{"compound": "TiTaW2(010) surface", "space_group": "Imm2, no. 44", "system": "thickness t = 6.8 Å", "method": "r²SCAN", "mean distance to the nearest neighbour [Å]": 2.691, "distance between the film's outermost nuclei [Å]": 4.447, "shortest distance between two atoms [Å]": 2.638}
{"compound": "Ge2Bi2Se5", "space_group": "Cm, no. 8", "method": "HSE06", "calculated smallest direct gap [eV]": 0.756, "hole mass (harmonic mean over directions) [m_e]": 0.417}